An O atom (neighbours Zn at 1.92 Å (which has 3 O), Zn at 1.93 Å (4 O), Zn at 1.94 Å (5 O), Zn at 2.19 Å (5 O); 3.39 Å from the defect) at an O vacancy (charge +1; the missing O was bonded to 1 In, 1 Ga and 2 Zn; nearest metals Ga at 1.6 Å, Zn at 2.1 Å, In at 2.3 Å, Zn at 2.7 Å and Ga at 3.4 Å) in melt-quenched amorphous InGaZnO$_4$ (quench rate 270 K/ps) was studied in HSE06 on r²SCAN geometries (remark: not checked against measurements; a learned potential made the glass; the structure isn't a minimum in HSE06; this form is never the stable one in HSE06), where its isotropic ¹⁷O hyperfine coupling equals -25.5 MHz, its principal ¹⁷O hyperfine value (smallest in size) equals -16.4 MHz, its principal ¹⁷O hyperfine value (middle in size) equals -16.6 MHz and its principal ¹⁷O hyperfine value (largest in size) equals -43.4 MHz.